Computed values

Calculations on a neutral Mo antisite on the Hf site (Mo_{Hf}) (site 3 of 3) in Hf3MoC2Si2 (No. 156) (supercell of 32 atoms) with r2SCAN+SOC yield a density of electronic states g(E) within roughly 0.4 eV on either side of the Fermi level of 0.333 states/eV per atom.

With PBEsol, we obtain for Bi substituting for Si (Bi_{Si}) in Sc6PdSi2 (No. 157) (substitution level 1/6) (remark: doubtful: the cells may differ in a second way, such as a distortion that only some of them made, so their differences needn't come from the stated change) a density of electronic states g(E) within roughly 0.4 eV on either side of the Fermi level of 1.201 states/eV per atom.

Calculations on Nb5CrCN5 (Pm) with PBEsol (remark: not the ground state) yield a density of electronic states g(E) within roughly 0.4 eV on either side of the Fermi level of 0.437 states/eV per atom, a DOS spin polarization near E_F of 7.46 % and a largest single-site spin moment (m_max) of 2.443 Bohr magnetons.

With LDA, we obtain for Hf5TiC6 (No. 123) a density of electronic states g(E) within roughly 0.4 eV on either side of the Fermi level of 0.153 states/eV per atom.

With r²SCAN, we obtain for Nb substituting for Sc (Nb_{Sc}) (8-fold site) in Sc5Si3 (No. 193) (substitution level 1/30) a density of electronic states g(E) within roughly 0.4 eV on either side of the Fermi level of 0.618 states/eV per atom.

Calculations on Ir4Ru (No. 87) with BEEF-vdW yield a density of electronic states g(E) within roughly 0.4 eV on either side of the Fermi level of 0.949 states/eV per atom.

Calculations on Ti2NbSn (No. 123) with r2SCAN+SOC yield a density of electronic states g(E) within roughly 0.4 eV on either side of the Fermi level of 0.834 states/eV per atom.

Calculations on SrHf14Si9 (No. 1) (far configuration) with HSE06 yield a density of electronic states g(E) within roughly 0.4 eV on either side of the Fermi level of 0.395 states/eV per atom.

With r²SCAN, we obtain for a neutral H interstitial in CaCu11Si (P-1) (26-atom cell) a density of electronic states g(E) within roughly 0.4 eV on either side of the Fermi level of 0.298 states/eV per atom.

Calculations on the neutral Ca vacancy (V_{Ca}) in Ca2RhPt3 (No. 166) (supercell of 24 atoms) with HSE06 yield a density of electronic states g(E) within roughly 0.4 eV on either side of the Fermi level of 0.344 states/eV per atom.

With PBEsol, we obtain for EuZnAl3 (No. 22) a density of electronic states g(E) within roughly 0.4 eV on either side of the Fermi level of 1.387 states/eV per atom, a DOS spin polarization near E_F of 82.56 %, a polycrystalline shear modulus in the Voigt-Reuss-Hill approximation of 43.86 GPa, a modulus of elasticity (Hill average) of 107.5 GPa, a largest single-site spin moment (m_max) of 6.768 Bohr magnetons and a VRH Poisson's ratio of 0.225.

Calculations on CoCuF6 (No. 148) with r²SCAN (remark: doubtful: the run may have ended in a false, metastable or unconverged electronic or spin state) yield a density of electronic states g(E) within roughly 0.4 eV on either side of the Fermi level of 0.399 states/eV per atom and a DOS spin polarization near E_F of -73.27 %.